HSE06 hybrid DFT run on alpha-Al2O3 [R-3c], Ge on Al's site next to Zn on Al's site, charge -1, spin 1/2, about C3 symmetry, nucleus: Zn with 6 O at 1.93 to 2.22 Å, part of the defect, 2.8 Å from the atom with the most spin (remark: this charge is never the stable one) finished: ⁶⁷Zn quadrupolar coupling constant C_Q = 20.7 MHz, nuclear quadrupole coupling asymmetry η = 0.00, net spin within the atom's Voronoi cell = -0.001 electrons
HSE06 on r²SCAN geometries run on a-In-Ga-O (cation ratio In:Ga = 1:2), O atom (bonded to 2 In and 2 Ga at 1.93 to 2.25 Å), melt-quench model no. 6, without defects (remark: such values missed their lab check; a learned potential made the glass) finished: ¹⁷O QCC (C_Q) = 3.13 MHz
r2SCAN meta-GGA run on a-Ga-Zn-O (cation ratio Ga:Zn = 1:1), O atom (bonded to 2 Ga and 1 Zn; 3.29 Å from the defect) at an O vacancy with one H 2.2 Å away (charge -1; as H on metal; the missing O was bonded to 1 Ga and 3 Zn; the metals nearest to the vacant site are Ga at 1.5 Å, Zn at 1.7 Å, Zn at 1.8 Å, Zn at 2.0 Å and Ga at 3.3 Å) (remark: such values missed their lab check; a learned potential made the glass; metals trap two of the electrons) finished: ¹⁷O QCC (C_Q) = 5.41 MHz, asymmetry parameter of the nuclear quadrupole interaction = 0.57
r²SCAN+rVV10//rev-vdW-DF2 run on reaction Ir(C2H4)2(Cp)* → Ir(C2H4)(Cp)* + C2H4* on Ir(111) precovered with 5.0 O per nm², A = 1.61 nm² (remark: the same calculation in rev-vdW-DF2 missed its lab check on clean surfaces' barriers; the clean surface's value is doubtful) finished: TS energy shift, covered minus clean surface, gas-referenced = 0.13 eV
r²SCAN+rVV10 run on pristine (-111) facet of m-ZrO2, F atom (bonded to Zr of the surface) of the adsorbed product of the step WF5* → WF4* + F* (earlier: WF6 dissociates at its bond to F), at a coverage of 0.75/nm² (remark: the product may have lower forms) finished: adsorbate–surface F–Zr bond length = 1.94 Å, vertical distance above the highest heavy atom of the adsorbate-free surface = 0.6 Å
TASK run on C_Si near the SiO2/4H-SiC polar-face interfaces (model 3), a-SiO2/4H-SiC(0001) Si-face, interface 1, 5.1 Å into the a-SiO2, site bonded to 4 O (remark: one site in one model; one charge is only metastable; the same calculation in HSE06 missed its lab check) finished: 0/-1 trap level above the valence band edge of 4H-SiC = 3.09 eV
PBEsol on HSE06 geometries run on zinc-blende InP [F-43m], C on P's site next to Cd on In's site, charge -1, spin 1/2, about C3v symmetry, nucleus: Cd with 3 P at 2.56 Å and 1 C at 2.67 Å, part of the defect, 2.67 Å from the atom with the most spin finished: net spin within the atom's Voronoi cell = 0.049 electrons
TASK run on oxygen interstitial close to the amorphous HfO2/amorphous InGaZn4O7 interface, inside the amorphous HfO2 film, 2.4 Å off interface 1, +2 state bonded to 3 hafnium and 1 oxygen, -2 state bonded to 4 hafnium (remark: one site in one model; shallow levels aren't counted; includes a wider rearrangement of the stack; the defect moves or rebonds away from this site) finished: stable charge state at the VBM of amorphous InGaZn4O7 = 2 e, q(E_F = E_CBM), a-InGaZn4O7 = -2 e
r²SCAN+rVV10 run on interstitial H near the interface of amorphous Al2O3 on monolayer MoS2, 2.4 Å into the amorphous Al2O3 from interface 1, bonded to 1 O at charge +1, bonded to 1 H at charge -1 (remark: one site in one model; one charge is only metastable; the defect moves or rebonds away from this site; its depth differs with its charge; the same calculation in HSE06 missed its lab check) finished: Fermi level at the +1/-1 charge-state crossover, relative to the monolayer MoS2 VBM = 2.33 eV
rev-vdW-DF2 run on atomic F adsorbed on Si-terminated C54-TiSi2(111) precovered with 13.2 F per nm², 1.36 nm² cell (remark: the surface itself rearranges; the layer rearranges into a lower form than its reference; the layer has a lower arrangement that the search missed; the search may have missed a lower arrangement of the layer; may include a further rebuilding of the surface; the layer is metastable) finished: shortest adsorbate-to-substrate F–Si bond distance = 1.70 Å, shortest adsorbate-to-substrate F–Ti bond distance = 2.17 Å
r²SCAN+rVV10 run on isolated Al_ad on Ag(111) (biaxial tension, ε = 3%) finished: ΔE_ex (exchange with a surface atom) = -0.266 eV
transition-state theory on r²SCAN+rVV10 with PBEsol's prefactor run on single Ru adatom at a B step (with a triangular microfacet) of Ru(0001), with Ni in every third edge site (remark: this method missed its lab check on barriers; the program warned about an electronic state; functionals disagree on its spin; the slab's magnetism may be an artefact; the added element's arrangement is assumed) finished: downhill hop rate across the step edge, per path, 25 °C = 20 s⁻¹, downhill hop rate across the step edge, per path, 100 °C = 3400 s⁻¹, downhill hop rate across the step edge, per path, 250 °C = 1.2e+06 s⁻¹, downhill hop rate across the step edge, per path, 400 °C = 3.2e+07 s⁻¹